Calculated properties

Calculations on the (100) surface of Zr2Ni2Sb [P4/mbm] (10.2 Å film) with HSE06 yield a computed bandgap of 0.00 eV.
With TASK, we obtain for the (100) facet of FrNa2SbS4 [I-42m] (t_film = 11.0 Å) an electron affinity (EA) of 2.91 eV.
Calculations on the (010) surface of Sc2In2GaN5 [Immm] (4.6 Å film) with optB88-vdW yield an electron affinity (EA) of 3.67 eV.
With r2SCAN, we obtain for ordered SrMg0.5Zn0.5 [P4/mmm] an a-axis lattice constant of 3.937 Å, a length of lattice vector c of 8.499 Å, a crystallographic density Dx of 3.340 g/cm3, a mean NN distance of 3.436 Å and a minimum interatomic distance of 3.365 Å.
Calculations on Ba2Au4AlGe3 [P-4m2] with r2SCAN yield a density of electronic states g(E) within roughly 0.4 eV on either side of the Fermi level of 0.418 states/eV per atom.
Calculations on a film with its surfaces parallel to the (010) planes of Mg3Ga2Al (thickness ≈ 7 Å, indexed as {001} in the underlying tetragonal cell, Cd substituted for the outermost Mg) with r2SCAN yield a density of electronic states g(E) within roughly 0.2 eV on either side of the Fermi level of 0.417 states/eV per atom.
Calculations on the (11-20) facet of Ta3AsP2 [P-6m2] (t_film = 8.3 Å) with r2SCAN yield a workfunction of 4.31 eV.
With r2SCAN-L, we obtain for neutral Va_Ru (site 3 of 3) in Sc4Ru3Pd [P4/mmm] (32 atoms per supercell, pure elements as reference) (remark: doubtful: it includes the strain energy of another functional's geometry) a formation energy E_f of 1.53 eV.